Computed values

r²SCAN predicts that Ag2Au3Zn3 [Immm] has an electronic density of states at the Fermi level N(E_F) of 0.27 per eV per atom.
r2SCAN+rVV10 predicts that RbMnTiSe3 [P2_1/m] has an E(VB) − E(VB−1) in the spin channel of the valence-band maximum of 0.12 eV.
r2SCAN+rVV10 gives PuCl4F [I4/m] a conduction-band density-of-states effective mass of 33 m0, an effective density of states in the conduction band at 300 K of 4.7e+21 cm^-3, a splitting between the lowest CB and the next like-spin CB of 0.19 eV, a hole effective mass m_h* of 6.6 m0, a hole density-of-states effective mass of 11 m0 and a 300 K effective density of valence-band states N_V of 9e+20 cm^-3.
r²SCAN gives CrNi4Ru [C2/m] a Ni–Ru nearest-neighbor distance of 2.49 Å and a Cr–Ni nearest-neighbor distance of 2.50 Å.
r²SCAN predicts that Ca4In2Sn5 [P2/m] has an interband ε_2 at 3 eV of 9.7 and an interband ε_2 at 5 eV of 5.2.
r²SCAN predicts that CoNi2Pt [Pmm2] has a Co 3d PDOS per atom integrated over occupied states of 7.7, a DOS-weighted average of E − E_F over occupied Co 3d states of -2.90 eV, a Ni 3d PDOS per atom integrated over occupied states of 8.8, a DOS-weighted average of E − E_F over occupied Ni 3d states of -2.22 eV, a Pt 5d PDOS per atom integrated over occupied states of 9.0 and a DOS-weighted average of E − E_F over occupied Pt 5d states of -4.03 eV.
r²SCAN gives Sr4Ni [Pm-3m] an avg. Bader vol. (Sr) of 40.3 Å^3 and an avg. Bader vol. (Ni) of 56.4 Å^3.
r²SCAN gives Sm3Si6N11 [P4bm] (remark: 4f levels left out) a calculated direct-gap volume deformation potential a_V of -2.26 eV and an inverse volume compressibility of 159 GPa.
r²SCAN predicts that Hf2V3Ga4 [P2_1/c] has a m(Hf) of -0.12 μ_B.
r²SCAN gives Rh5Pt4Zn [Pmmm] a formation energy from the elements of -0.08 eV atom⁻¹.
r²SCAN predicts that Tl2RhF5 [C2/c] has a hole effective mass m_h* at 13° from the (001) normal of 2.0 m0, a hole mass 13° off the a-axis of 3.4 m0 and a hole effective mass along b of 7.1 m0.
r2SCAN+rVV10 gives MgMnSe2 [Pna2_1] a formation energy from the elements of -1.17 eV atom⁻¹.
r2SCAN+rVV10 shifted to the HSE06 gap gives C10H10Cl2N2O8 [P2_1/c] a zero-frequency electronic refractive index of 1.74, an electronic contribution to the dielectric constant of 3.03, a n at 589 nm of 1.78, a long-wavelength birefringence of 0.335, a birefringence Δn at 589 nm of 0.384 and an Abbe number of 23.
r²SCAN gives Ba2Au4Ge5 [Fmmm] an electronic density of states at the Fermi level N(E_F) of 0.50 per eV per atom.
r²SCAN gives TiMn2P12 [C2/c] a C11 of 241 GPa, a C12 of 59.3 GPa, a C13 of 69.2 GPa, a C22 of 302 GPa, a C23 of 38.0 GPa and a C33 of 271 GPa.
r²SCAN gives ScMgNb [P4/nmm] an interband ε_2 at 3 eV of 15 and an interband ε_2 at 5 eV of 6.6.
r²SCAN predicts that Zr3TaNi2 [Fmm2] has a C_abs/V of a small sphere in water (400–700 nm) of 15 μm²/μm³ and a C_abs/V of a small sphere in water (700–1350 nm) of 3.5 μm²/μm³.
r2SCAN+rVV10 predicts that InSn3Se6 [P21/m] has an In 5s partial density of states at the Fermi level per eV per In atom of 0.12, an In 5p partial density of states at the Fermi level per eV per In atom of 0.043, a Sn 5s partial density of states at the Fermi level per eV per Sn atom of 0.069, a Sn 5p partial density of states at the Fermi level per eV per Sn atom of 0.034 and a Se 4p partial density of states at the Fermi level per eV per Se atom of 0.092.
r²SCAN predicts that Tm4Zr3O12 [P-1] has a hole mass 16° off the a-axis of 1.8 m0, a hole effective mass m_h* at 16° from the (001) normal of 3.5 m0 and a hole effective mass m_h* at 16° from [010] of 6.5 m0.
r²SCAN gives SrB2O4 [Cc] a CBM effective mass of 0.56 m0.
r²SCAN gives ZrTi2Ta [P4/mmm] an interband ε_2 at 0.5 eV of 72, an interband ε_2 at 0.75 eV of 49, an interband ε_2 at 1 eV of 57, an interband ε_2 at 1.25 eV of 36, an interband ε_2 at 1.5 eV of 26 and an interband ε_2 at 2 eV of 13.
r²SCAN gives TiPt9Ga2 [P4/mmm] an absolute value of the nuclear quadrupole coupling constant of gallium of 1.87 MHz and a maximum gallium nuclear quadrupole resonance (NQR) frequency of 0.936 MHz.
r2SCAN+U shifted to the HSE06 gap gives AgMnF6 [I4/mmm] an ordinary-ray index of refraction at a wavelength of 589 nm of 2.07 and a RI at 589 nm (along c) of 1.75.
r²SCAN gives HfTi2NiPd3As4 [Pm] a Hf 5d PDOS per atom integrated over occupied states of 3.1, a DOS-weighted average of E − E_F over occupied Hf 5d states of -3.25 eV, a Ti 3d PDOS per atom integrated over occupied states of 2.9, a DOS-weighted average of E − E_F over occupied Ti 3d states of -2.34 eV, a Ni 3d PDOS per atom integrated over occupied states of 8.9 and a DOS-weighted average of E − E_F over occupied Ni 3d states of -2.23 eV.